{"formula": "RbAuBr2Cl", "sg": "C2/m", "xc": "r2SCAN+rVV10 shifted to the HSE06 gap", "onset of direct absorption at 10 per μm [eV]": 1.04}
{"formula": "C14H12CuN6NiO2", "sg": "C2/c", "xc": "r2SCAN+rVV10 shifted to the HSE06 gap", "onset of direct absorption at 10 per μm [eV]": 4.96}
{"formula": "K4RhSbCl12", "sg": "P4/mmm", "xc": "r2SCAN+rVV10 shifted to the HSE06 gap", "onset of direct absorption at 10 per μm [eV]": 3.40}
{"formula": "Na2AgUCl8", "sg": "P2/m", "xc": "r2SCAN+U shifted to the HSE06 gap", "onset of direct absorption at 10 per μm [eV]": 3.43}
{"formula": "RbNp2Cl7", "sg": "Cmmm", "xc": "r2SCAN+rVV10 shifted to the HSE06 gap", "onset of direct absorption at 10 per μm [eV]": 4.76}
{"formula": "Sr2HgSbAs", "sg": "Cmc2_1", "xc": "r2SCAN+rVV10 shifted to the HSE06 gap", "onset of direct absorption at 10 per μm [eV]": 1.51}
{"formula": "K2RhF8", "sg": "C2/m", "xc": "r2SCAN shifted to the HSE06 gap", "onset of direct absorption at 10 per μm [eV]": 4.36}
{"formula": "BiInTe3", "sg": "P21/m", "xc": "r2SCAN shifted to the HSE06 gap + SOC", "onset of direct absorption at 10 per μm [eV]": 1.24}
{"formula": "Na3Pu3TeS8", "sg": "R-3m", "xc": "r2SCAN shifted to the HSE06 gap", "onset of direct absorption at 10 per μm [eV]": 3.01}
{"formula": "K2MgPu3O12", "sg": "P-1", "xc": "r2SCAN shifted to the HSE06 gap", "onset of direct absorption at 10 per μm [eV]": 3.66}
{"formula": "CuGa2O(SeO3)3", "sg": "Pmna", "xc": "r2SCAN shifted to the HSE06 gap", "onset of direct absorption at 10 per μm [eV]": 4.73}
{"formula": "RaAm(PO4)2", "sg": "C2/c", "xc": "r2SCAN shifted to the HSE06 gap", "onset of direct absorption at 10 per μm [eV]": 2.71}
{"formula": "C14H24N6Rb2", "sg": "P-1", "xc": "r2SCAN+rVV10 shifted to the HSE06 gap", "onset of direct absorption at 10 per μm [eV]": 2.84, "direct absorption at 589 nm [per μm]": 1.8}
{"formula": "BaCu(CO3)F2", "sg": "Pbcm", "xc": "r2SCAN shifted to the HSE06 gap", "onset of direct absorption at 10 per μm [eV]": 5.64}
{"formula": "NaLi2PbF8", "sg": "P2/m", "xc": "r2SCAN shifted to the HSE06 gap", "onset of direct absorption at 10 per μm [eV]": 4.16, "efficiency of an ideal solar cell 0.5 μm thick by direct absorption [%]": 0.7}
{"formula": "K2UOSe3", "sg": "Immm", "xc": "r2SCAN shifted to the HSE06 gap + SOC", "onset of direct absorption at 10 per μm [eV]": 1.82}
{"formula": "Ca7V3N9", "sg": "P2_1/m", "xc": "r2SCAN shifted to the HSE06 gap", "onset of direct absorption at 10 per μm [eV]": 1.78}
{"formula": "C14H10N4", "sg": "P-1", "xc": "r2SCAN+rVV10 shifted to the HSE06 gap", "onset of direct absorption at 10 per μm [eV]": 4.13}